## polar orthorhombic HfO2 (space group Pca21), substitutional Ti impurity at the Hf site next to a substitutional Zr impurity at the Hf site, charge -1, spin 1/2, about C1 symmetry, nucleus: Hf with 7 O at 2.05 to 2.29 Å, 3.37 Å from the atom with the most spin
PBEsol on HSE06 geometries results
remark: the electron may be partly the host's own
net unpaired spin inside the atomic Voronoi polyhedron: 0.005 electrons